Calculated properties

tetragonal ordered Mo0.5W0.5O3 (#99), (001) in-plane biaxial strain of -1.6%
functional: PBE0@PBE
calculated band gap: 2.3 eV

orthorhombic Nb1 S5 Ta1 (#38), under 6 GPa pressure
functional: PBE
calculated band gap: 0.0 eV

Ga2InB3N6 (P3m1)
functional: GW (G0W0 from PBEsol)
calculated smallest direct gap: 1.402 eV

monoclinic Cd2 Mg1 O6 Zn3 (#8), (100) in-plane biaxial strain of +1.2%
functional: PBEsol
mean electron mass: 0.12 electron masses

CsCl-type RuSi (Pm-3m), -1% uniaxial strain along [110]
functional: PBE
remark: doubtful
density of states within about 0.2 eV of the Fermi level: 0.136 states/eV per atom

rhombohedral Al4 C5 Hf1 Zr1 (#160), (0001) in-plane biaxial strain of -3%
functional: PBE
density of states within about 0.4 eV of the Fermi level: 0.152 states/eV per atom

trigonal Ga3 In1 S2 Se2 (#156), under uniaxial strain of -1.5% in the [1-100] direction
functional: PBE+D3(BJ)
lattice constant a: 3.711 Å
lattice constant c: 15.96 Å
density: 4.720 g/cm³
mean distance to the nearest neighbour: 2.446 Å
shortest distance from In to its first shell of neighbours: 2.499 Å
longest distance from In to its first shell of neighbours: 2.620 Å

monoclinic Al1 Ga1 In2 N4 (#8), strained +2.25% in shear between [010] and [100]
functional: GW (G0W0 from PBE)
calculated band gap: 1.3 eV

orthorhombic Cl1 Cs1 O3 (#31)
functional: MS2
mean electron mass: 1.46 electron masses

Mo3 S4 Se2, two-dimensional crystal
functional: PBEsol
remark: doubtful
electron affinity: 3.7 eV

cubic Co1 Fe1 (#221), +2% [111] uniaxial strain, lateral dimensions fixed
functional: WC
net moment: 2.2 μB per atom
measured: unstrained Co1 Fe1 (CuZn type, Pm-3m): saturation moment per atom = 2.35 μB (0 K, ordered state)

rhombohedral C1 Ti1 W1 (#160), keeping the ZrTiC lattice
functional: PBE
mean distance to the nearest neighbour: 2.176 Å
mean distance from the W site to its 3 nearest neighbours: 2.165 Å